First-principles data

According to r2SCAN+rVV10, a BaZnSiO₄(101̄0) slab (P6₃, no. 173) has an ionization energy of 6.11 eV.

At the r²SCAN level, Ca₃FeRhO₆ (R3̄c, no. 167) shows a density of 4.79 g/cm³, an energy above competing phases of 15 meV/atom and a cohesive energy of 5.42 eV/atom.

According to r2SCAN+rVV10, SnAsS (P1̄, no. 2) has a bulk modulus of 24 GPa.

According to r2SCAN+rVV10, a CaAc₂Ge₂(100) slab (P4/mbm, no. 127) has a surface energy of 1.09 J/m².

According to r²SCAN, a CaPrSi₃(101) slab (Cmcm, no. 63) has a surface energy of 0.78 J/m².

At the r²SCAN level, ordered Hf₀.₇₅Ti₀.₂₅C (R3̄m, no. 166) shows a ratio of the second-greatest to the greatest of the three principal plasma energies of 0.98, a share of sunlight that a flat surface absorbs of 51 %, a transmittance of daylight through a film 10 nm thick of 33 %, a plasmonic quality −ε1/ε2 at 633 nm of 0.00, a reflectance at 633 nm of 45 % and a contrast of the reflectance between polarisations at 633 nm of 0 points.

At the Boltzmann equation in r2SCAN+rVV10, with Se's mass set to 45.9 level, MgZn2Se3 (Imm2) (temperature: 300, mass of: Se, mass: 45.9) shows a share of the lattice thermal conductivity that is tunnelling between modes at 300 K by the Boltzmann equation in r2SCAN, with one element's mass changed of 0.84 %, a share of the heat-carrying phonons' scattering that is by four-phonon collisions at 300 K by the Boltzmann equation in r2SCAN, with one element's mass changed of 12.1 %, a free path beyond which half of the heat is carried at 300 K by the Boltzmann equation in r2SCAN, with one element's mass changed of 226.5 nm, a lattice thermal conductivity along a at 300 K by the Boltzmann equation in r2SCAN, with one element's mass changed of 14.20 W/(m K), a lattice thermal conductivity along b at 300 K by the Boltzmann equation in r2SCAN, with one element's mass changed of 11.82 W/(m K) and a lattice thermal conductivity along c at 300 K by the Boltzmann equation in r2SCAN, with one element's mass changed of 12.01 W/(m K).

At the r²SCAN level, cubic AlAs shows an electron-phonon coupling λ with 0.1 electrons per atom in r2SCAN of 0.32, a logarithmic mean energy of the phonons that couple with 0.1 electrons per atom in r2SCAN of 18.0 meV, a superconducting temperature by anisotropic theory with 0.1 electrons per atom in r2SCAN of 0.2 K and a superconducting temperature with 0.1 electrons per atom in r2SCAN of 0.1 K.

At the r²SCAN level, Nb₃Fe₈Al (P3m1, no. 156) shows a bulk modulus of 162 GPa.

At the r2SCAN+U level, MnInSiO5 (Pnnm) shows a density of 4.25 g/cm³ and an energy above competing phases of 48 meV/atom.

According to r²SCAN, Sc₆Ir₂O (P2₁/c, no. 14) has a plasma energy in r2SCAN of 1.71 eV, a resistivity at 300 K of a square wire 8 nm wide in r2SCAN of 230.1 μΩ cm, a phonon-limited resistivity at 77 K by Ziman's formula in r2SCAN of 41.21 μΩ cm, a Drude lifetime of the electrons at 300 K in r2SCAN of 7.4 fs, a rise of the phonon-limited resistivity with temperature at 300 K of 0.357 % per K and a ratio of the highest to the lowest resistivity by direction in r2SCAN of 1.46.

According to revTPSS, MoZn₃ (Pm3̄m, no. 221) has a density of 8.82 g/cm³ and a states at Fermi level of 0.23 per eV per atom.

At the Boltzmann equation in r2SCAN, with Co's mass set to 102.9 level, calcium-ferrite-type CaCo₂O₄ (temperature: 300, mass of: Co, mass: 102.9) shows a mean lattice thermal conductivity at 300 K by the Boltzmann equation in r2SCAN, with one element's mass changed of 30.07 W/(m K), a lattice thermal conductivity in its best direction at 300 K by the Boltzmann equation in r2SCAN, with one element's mass changed of 54.27 W/(m K), a lattice thermal conductivity in its worst direction at 300 K by the Boltzmann equation in r2SCAN, with one element's mass changed of 17.45 W/(m K), a ratio of the best direction's lattice thermal conductivity to the worst's at 300 K by the Boltzmann equation in r2SCAN, with one element's mass changed of 3.11, a mean lattice thermal conductivity with one isotope of each element at 300 K by the Boltzmann equation in r2SCAN, with one element's mass changed of 30.43 W/(m K) and a mean width of the phonons, as a share of their frequency, at 300 K by the Boltzmann equation in r2SCAN, with one element's mass changed of 0.64 %.

At the r2SCAN with the gap of HSE06, with independent particles level, perovskite LuNiO₃ (Pnma, no. 62) shows a film's extinction coefficient k at 193 nm of 0.61 and a film's refractive index n at 193 nm of 1.92.

At the TASK level, CdInSbSe (R3m, no. 160) shows a theoretical excess of the least direct gap over the band gap in TASK of 0.00 eV.

At the HSE level, Ba₂HfO₄ (I4/mmm, no. 139) shows a formation energy of -3.23 eV per atom.